- Sb2SeS2, sheet: PBEsol conduction band minimum below the vacuum level 4.37 eV
- Ge<sub>2</sub>Bi<sub>2</sub>Se<sub>5</sub>, 2D sheet, biaxial strain ε<sub>∥</sub> = +1%: sX-LDA (remark: doubtful: the cell may not be fully relaxed) conduction band minimum below the vacuum level 5.28 eV